| Compound | Case | Method | Remark | Change in the same atom's W 4f binding energy on introducing the defect [eV] |
|---|---|---|---|---|
| orthorhombic-phase Hf0.5Zr0.5O2 layer contacted on both sides by tungsten (001) | W atom (bonded to 1 H at 1.81 Å and 8 W at 2.64 to 3.33 Å; bonded to the added H; in the electrode's outer plane that the polarization points away from) at interstitial H (1.5 Å into the orthorhombic Hf0.5Zr0.5O2 from the electrode's outer plane that the polarization points away from) in a stack | LAK ΔSCF on r²SCAN geometries | atoms' shifts narrowly missed their lab check; one small model of the interface | 0.03 |
| W(110)/a-Al2O3/W(110) stack with 6.2 extra O atoms per nm² | W atom (bonded to 2 O at 2.10 to 2.17 Å and 7 W at 2.64 to 3.19 Å; bonded to the added O; in the electrode's outer plane) at interstitial O (1.4 Å outside the electrode's outer plane) in a stack | LAK ΔSCF on r²SCAN geometries | atoms' shifts narrowly missed their lab check; one small model of the interface; the stack has a lower, rebuilt form | 0.34 |